| Crystal | Case | Method | Remark | Cleavage work within the CuAl2 film or substrate, leaving its interfacial layer attached [J/m^2] |
|---|---|---|---|---|
| coincidence interface of Al-terminated θ-CuAl2(001) with N-terminated WC-type TaN(0001) | matched at 3:15 surface cells, rotated by 15°, TaN strained by 0.1% and -3.7% | r2SCAN+rVV10 | not checked against measurements; an idealized interface; the partner is strained, as a thick film wouldn't be; a lower structure may exist | 2.95 |
| the coincidence interface of Al-terminated θ-CuAl2(001) with O-terminated α-quartz SiO2(0001) | matched at 3:5 surface cells, rotated by 15°, SiO2 strained by 3.5% and -0.4% | DFT (PBEsol) | not checked against measurements; an idealized interface; the partner is strained, as a thick film wouldn't be; a lower structure may exist; the partner has distorted; the bare oxygen-rich face may have a lower form | 2.55 |